Computed values

Compound	Symmetry	Case	Theory	900 K Seebeck coefficient when doped to 1e+18 carriers per cubic centimeter [uV/K]	900 K Seebeck coefficient when doped to 1e+19 carriers per cubic centimeter [uV/K]	900 K Seebeck coefficient when doped to 1e+20 carriers per cubic centimeter [uV/K]	900 K Seebeck coefficient when doped to 1e+21 carriers per cubic centimeter [uV/K]
Bi4Ta2O11	P-1	electrons	r2SCAN + spin-orbit coupling	-760	-562	-364	-172